wurtzite AlN, Hf-Mg pair (Hf_Al–Mg_Al), charge +1, spin 1/2, about Cs symmetry, nucleus: Al with 4 N at 1.87 to 1.91 Å, 1.91 Å from the atom with the most spin, mean of 2 alike / r2SCAN on HSE06 geometries / ²⁷Al C_Q 5.21 MHz / net spin within the atom's Voronoi cell -0.004 electrons